Calculated properties

compound & space group & system & functional & remark & result \\
\hline
Si dangling bond (backed by three Si) with N in place of the Si near the interface of nitrided SiO2 on Si(001) & - & 1.4 Å deep in Si, measured from interface 1 & r2SCAN & one site in one model; not checked against measurements & passivation reaction energy (negative if exothermic) exchanging atoms with N2 molecules and Si (Fermi level at mid-gap of Si) -0.87 eV \\
N-decorated O vacancy near the interface of amorphous Al$_2$O$_3$ on amorphous InGaZnO$_4$ & - & within non-crystalline Al$_2$O$_3$, 5.1 Å from interface no. 2 & HSE06 & one site in one model; includes a wider rearrangement of the stack; a lower structure may be missing; not checked against measurements & binding energy of N relative to a free N atom (positive if bound), charge state +2 before and after binding 1.58 eV; energy required to remove the N atom to a free atom, with the Fermi level at the CBM of amorphous InGaZnO$_4$ 2.45 eV \\
conversion of the ring species cyclo[C(CH$_2$CH$_3$)CH$_2$CH$_2$CHCHCH]* to cyclo[C(CH$_2$CH$_3$)CH$_2$CHCHCHCH]* with release of H* onto Mo(111) & - & - & harmonic transition-state theory on r2SCAN+rVV10//rev-vdW-DF2 & the same calculation in rev-vdW-DF2 missed its lab check on barriers & log10 of the forward rate constant in s⁻¹ at 200 °C 10.9; log10 of the forward rate constant in s⁻¹ at 300 °C 11.3; log10 of the forward rate constant in s⁻¹ at 400 °C 11.5; log10 of the reverse rate constant in s⁻¹ at 300 °C, per site at unit coverages 7.6; log10 of the reaction probability per gas-surface collision at 300 °C 0.0 \\
reaction between neutral C$_6$H$_{15}$NO$_3$ and the [Cu(H$_2$O)$_4$]⁺ cation in water that yields [Cu(C$_6$H$_{15}$NO$_3$)(H$_2$O)]⁺ and releases 3 H$_2$O & - & ligand, in any protonation state: triethanolamine & ωB97M-V/SMD//B3LYP-D4 with 12 explicit outer waters plus a DLPNO-CCSD(T) correction found without them & the same calculation in ωB97M-V/SMD missed its lab check; the method's mean absolute error on like measurements is 2.3 log units & common logarithm of the equilibrium binding constant at 25 °C 7.8 \\
amorphous Si$_{52}$N$_{56}$H$_{16}$ (a model of Si-rich SiN:H at 13 at.% H concentration) & - & reaction Si-H + H2O → Si-OH + H2 of one molecule with one Si-H bond, at one 1.49 Å bond picked as typical, with the attacked Si bonded to 1 H, 1 N and 2 Si, and the leaving H to 1 Si & transition-state theory on r2SCAN+rVV10 & not checked against measurements; the glass is a bond-switching model; may be several orders of magnitude too high; no tunnelling or back reaction & log10 of the reaction rate constant k in s⁻¹ at 25 °C, starting from the molecular precursor state beside the bond -24.8; log10 of the reaction rate per bond in s⁻¹ at 25 °C, in equilibrium with the gas at 1 bar -24.8 \\
Ca-Si co-doped wurtzite GaN with 8.33% Ca and 8.33% Si on the cation sites & - & no applied stress, one SQS realization with cell contents Ga$_{40}$Ca$_4$Si$_4$N$_{48}$ & HSE06 & not checked against measurements & electromechanical coupling coefficient k_t² 1.8 % \\
one iridium atom on an unsupported 1H-MoSe$_2$ monolayer with a pair of selenium vacancies stacked directly above one another in the two faces & - & - & RPBE on r2SCAN+rVV10 geometries & the same calculation in r2SCAN+rVV10 missed its lab check & adsorption energy at the most stable site, relative to the isolated atom (positive = bound) 4.52 eV; energy at the top of the pass-through barrier, relative to the atom far from the sheet -3.78 eV; energy change from an adatom on the pristine sheet to the most stable site -2.32 eV; relative energy of the pass-through transition state (zero: adatom on pristine sheet) -1.59 eV \\
reaction PbO(g) + e⁻ → Pb⁺(g) + O⁻(g) + e⁻ & - & - & r2SCAN-D4//ωB97X-D3(BJ) & not checked against measurements & thermochemical onset at 0 K 9.72 eV \\
gas-phase dissociative ionization e⁻ + Ru(acac)2(CO) → Ru(acac)(CO) + acac⁺ (rearranged) + 2 e⁻ & - & acac: acetylacetonato & PBE0-D3(BJ)//ωB97X-D3(BJ) & not checked against measurements & thermochemical onset at 0 K 12.10 eV \\
perovskite-phase CaTiO$_3$ with 2 lanthanum substituted for calcium and 1 calcium vacancy for every 8 formula units & - & lowest arrangement found, stress-free, space group Pmm2, pseudocubic axes a ≤ b ≤ c & LDA & not checked against measurements; the perovskite cell's tilts and polarity may come from its cation order & mean octahedron–anion–octahedron bond angle 155.4 degrees \\
the reaction NH3* → NH2* + H* on N/Ti-terminated TiN(100) & - & - & rev-vdW-DF2 & this method missed its lab check & E$_{TS}$ − E$_{IS}$, with the adsorbed reactant as initial state 1.06 eV; E$_a$,app (from the gas-phase reactant) 0.20 eV \\
amorphous HfO2 with 6.7 OH per nm² & - & reaction Si(nBu)(OH)3 → Si(nBu)(OH)2* + OH* (Si(nBu)(OH)3 = butyltrihydroxysilane), 1.19 nm² cell, gas at 10 Pa & transition-state theory on ωB97M-V//r2SCAN+rVV10 & r2SCAN+rVV10 missed its lab check on sticking probabilities; one patch of a glass that a learned potential made; other bonds change too; the product can fall back, so it assumes a further step that takes 1 s; with estimated vibrations & log10 of the net rate per site in s⁻¹ at 150 °C, ignoring competing reactions -8.7; log10 of the net rate per site in s⁻¹ at 250 °C, ignoring competing reactions -7.1; log10 of the net rate per site in s⁻¹ at 350 °C, ignoring competing reactions -7.0; log10 of the net rate per site in s⁻¹ at 450 °C, ignoring competing reactions -8.3 \\
Si2 V1 & No. 180 & H$_{i}$ center, another low-energy site, H coordinated by 2 V and 2 Si, 1.62 Å from the closest ideal Si lattice site & r2SCAN+rVV10 on rescaled r2SCAN geometries & not checked against measurements & ΔE without ZPE vs. the lowest-energy r2SCAN site (H next to 2 V and 2 Si) 0.22 eV \\
Ga1 In1 O4 Zn1 & No. 160 & F$_{O}$ center, substitutional site 3a, first coordination shell 1 × Ga and 3 × Zn, average site-to-neighbour distance 1.98 Å & HSE06 + a hydrogenic model with r2SCAN's band mass & the host's gap may be too narrow; this method missed its lab check & charge-state transition level (0/+) referenced to the VBM 3.01 eV; charge-state transition level (0/+) under the CBM 0.03 eV \\
neutral loss of SeBr$_3$ from rearranged gaseous SeBr$_4$⁺ yielding Br⁺ & - & - & ωB97M-V//ωB97X-D3(BJ) & not checked against measurements & dissociation energy (T = 0 K) 4.38 eV \\
gaseous c-C4H2F6 & - & name: 1,1,2,2,3,3-hexafluorocyclobutane & ωB97M-V without VV10//ωB97X-D3(BJ) & - & dipole moment 2.24 D; orientationally averaged static electronic polarizability 7.63 Å^3 \\
the gas-phase reaction MoO2Br2 + SiF(OH)(OSiH3)2 → MoO2(OSiF(OSiH3)2)Br + HBr & - & second reactant: a molecular model of a silanol beside a fluoride; surface modeled: silica & r2SCAN-D4//ωB97X-D3(BJ) & not checked against measurements & H(products) − H(reactants) at 298 K 9.1 kJ mol⁻¹ \\
Nb1 Rh1 & No. 10 & - & LAK & not checked against measurements; the lattice has imaginary phonons at 295 K in one or more functionals & Sharvin conductance per unit area through the (001) plane 0.745 ×10¹⁵ S/m²; Sharvin conductance per unit area through the (100) plane 1.00 ×10¹⁵ S/m²; Sharvin conductance per unit area through the (010) plane 1.02 ×10¹⁵ S/m²; Sharvin conductance per unit area through the (110) plane 1.07 ×10¹⁵ S/m²; Sharvin conductance per unit area through the (101) plane 0.881 ×10¹⁵ S/m²; Sharvin conductance per unit area through the (011) plane 1.00 ×10¹⁵ S/m² \\
pyridine adsorbed on Si(110), with one H on each top Si atom & - & non-dissociative adsorption, θ = 0.80 nm⁻² & HSE06-D3//r2SCAN+rVV10 & not checked against measurements & adsorption energy E$_{ads}$ (negative = exothermic) -0.43 eV \\
noncrystalline SiO$_2$ surface with 4.1 OH per 100 Å² & - & etch step (*O)3SiF + Cl2(g) → (*O)2SiClF + *OCl (Cl2 breaking the Si-O back bond), reacting Si: initial d(Si-F) = 1.58 Å, d(Si-O) = 1.60, 1.61, 1.63 Å, 1.63 Å bond broken, 1.45 nm² supercell & HSE06-D3(BJ)//r2SCAN+rVV10 with a ωB97M-V cluster correction & not checked against measurements; one patch of a glass that a learned potential made; one site of one small amorphous model; the reference surface relaxed to a lower form; the surface is metastable, as it has a lower form & ΔE$_{ads}$ prior to reaction (< 0 when bound) -0.44 eV; energy of the product state with respect to the non-interacting reactants 0.66 eV \\
bare Ru(0001) slab & - & inhibitor layer of 1,2,4-triazole (bound by triazole → C2H3N3*), slab cell with a surface area of 1.57 nm² & optB88-vdW//r2SCAN+rVV10 & r2SCAN+rVV10 missed its lab check on layers' densities and losses & coverage at saturation, defined by site exhaustion or by further molecules gaining over 1.6 eV less than the first 4.4 molecules per nm² \\
the aqueous cleavage of the Si-O bond of Si(CH3)3-OSi(OH)3 (a cluster model of a silylated oxide or low-k film) by F⁻ & - & 3 further explicit waters, etchant at 1 mol/L, associative path & DLPNO-CCSD(T)/CBS//B3LYP-D4 plus ωB97M-V/SMD solvation & this method missed its lab check & maximum Gibbs energy rise from the reactants or any minimum to a later transition state at 25 °C 97.3 kJ mol⁻¹; base-10 logarithm of the per-bond Eyring rate in s⁻¹ at 25 °C and an etchant concentration of 1 mol L⁻¹ -4.2 \\
4H-SiC & No. 186 & Mg$_{Si}$ center, 4H polytype, charge +1, spin 3/2, on the quasi-cubic site of Si, about C3v symmetry, nucleus: Si with 4 C at 1.86 to 1.88 Å, 1.86 Å from the atom with the most spin, mean of 6 alike & PBEsol on HSE06 geometries & - & Voronoi atomic spin population ρ 0.009 electrons \\
isolated slab with 6 metal-atom layers built from bulk antipolar Pbca Hf$_{0.5}$Zr$_{0.5}$O$_2$ in the (001) orientation & - & bare slab biaxially strained by +1.5%, Hf and Zr on alternating cation planes, indices based on a 10.0 × 5.2 × 5.1 Å unit cell & PBEsol on r2SCAN+rVV10 geometries & not checked against measurements & surface energy γ (mean of both faces, relative to the equally strained crystal) 1.69 J m-2; energy above the unstrained bulk P21/c phase 540.8 meV per cation; bulk energy change from the unstrained monoclinic (P21/c) phase to the parent crystal at the slab's strain 65.9 meV per cation; absolute value of the vacuum-level discontinuity across the film 0.01 eV \\
metathesis reaction GaF$_3$ + Al(CH$_3$)$_2$Cl → GaClF$_2$ + Al(CH$_3$)$_2$F in the gas phase & - & - & collision theory for hard spheres 5 Å across & not checked against measurements; no saddle was found, and the real rate may be far lower; the pair may be trapped as a complex & log10 of an upper limit on the rate constant (cm³ molecule⁻¹ s⁻¹) at 100 °C in the high-pressure limit -9.5; log10 of an upper limit on the rate constant (cm³ molecule⁻¹ s⁻¹) at 200 °C in the high-pressure limit -9.5; log10 of an upper limit on the rate constant (cm³ molecule⁻¹ s⁻¹) at 300 °C in the high-pressure limit -9.4; log10 of an upper limit on the rate constant (cm³ molecule⁻¹ s⁻¹) at 400 °C in the high-pressure limit -9.4 \\
Si0.5Ge0.5(100)-(2×1), with one F on each dimer atom & - & etch step (*Ge)(*GeF)(*Si)SiF + HF(g) → (*GeF)(*Si)SiF2 + *GeH (HF breaking the Si-Ge back bond), at the Si that starts bonded to F at 1.59, Si at 2.35, Ge at 2.39 and Ge at 2.47 Å, whose 2.39 Å bond breaks, 1.22 nm² cell & HSE06-D3(BJ)//r2SCAN+rVV10 & r2SCAN+rVV10 missed its lab check on barriers; one random arrangement of the alloy & activation barrier relative to the adsorbed reactants 1.66 eV; relative TS energy (separated reactants = 0) 1.20 eV; reverse barrier height 1.63 eV \\
aqueous cleavage of the Si-C bond of Si(OH)3-CH2OH (a cluster model of a low-k film, as made or after a plasma) by F⁻ & - & explicit solvation by 3 further H2O, 1 mol dm⁻³ etchant, by an associative mechanism & DLPNO-CCSD(T)/CBS//B3LYP-D4 plus ωB97M-V/SMD solvation & this method missed its lab check & maximum Gibbs energy rise from the reactants or any minimum to a later transition state at 25 °C 139.5 kJ mol⁻¹; base-10 logarithm of the per-bond Eyring rate in s⁻¹ at 25 °C and an etchant concentration of 1 mol L⁻¹ -11.6 \\
the gas-phase reaction TaHF4 → TaF3 + HF & - & - & r2SCAN-D4//PBE0-D3(BJ) & not checked against measurements & molar enthalpy of reaction, Δ_rH_m, at 298 K 311.8 kJ mol⁻¹ \\
amorphous oxide with a metal composition of In:Ga:Zn = 4:2:3 & - & Ga atom (bonded to 5 O; 2.47 Å from the defect) at interstitial H (charge -1; as a hydroxyl; nearest metals Zn at 2.4 Å, Ga at 2.5 Å, Zn at 3.0 Å, In at 3.2 Å and Ga at 3.3 Å) & r2SCAN & such values missed their lab check; a learned potential made the glass; it may ionize in a larger cell; metals trap two of the electrons, and in HSE06 such forms are almost never as stable as charge +1; includes a lasting rearrangement of the glass & C_Q(⁷¹Ga) 8.3 MHz; asymmetry parameter of the nuclear quadrupole interaction 0.32 \\
amorphous In-Ga oxide (In:Ga = 1:2) & - & Ga atom (bonded to 4 O and 1 H; to 4 O without the defect; 1.94 Å from the defect) at interstitial H (charge -1; as H on metal; nearest metals In at 1.8 Å, Ga at 1.9 Å, Ga at 3.2 Å, In at 3.3 Å and Ga at 3.7 Å) & r2SCAN & such values missed their lab check; a learned potential made the glass; usually not the lowest form at this charge & C_Q(⁷¹Ga) 12.0 MHz; asymmetry parameter of the nuclear quadrupole interaction 0.26 \\
Se on Sn's site in free-standing monolayer SnSe (puckered) & - & - & HSE06 & a shallow level, mostly set by the cell's size; depends on the cell's size; the same atoms are lower as another defect; one charge is never the lowest in HSE06 (negative U); an unsure charge correction; such values missed their lab check & charge-state transition level (2-/-) referenced to the VBM 0.55 eV; charge-state transition level (2-/-) under the CBM 1.05 eV; vacuum-aligned ε(-1/-2) -4.22 eV \\
germanium-doped ZrO$_2$ in the polar Pca2_1 phase, Ge on 3.12% of cation sites & - & σ = 0, Zr$_{31}$GeO$_{64}$ SQS (one configuration), monodomain, direction 1 = longest axis, direction 3 = +P defined from the fluorite structure & HSE06 & not checked against measurements & piezoelectric stress coefficient e$_{33}$ -1.51 C/m2; piezoelectric stress coefficient e$_{31}$ -2.30 C/m2; piezoelectric stress coefficient e$_{32}$ -1.85 C/m2; piezoelectric stress coefficient e$_{15}$ -0.41 C/m2; piezoelectric stress coefficient e$_{24}$ 0.78 C/m2 \\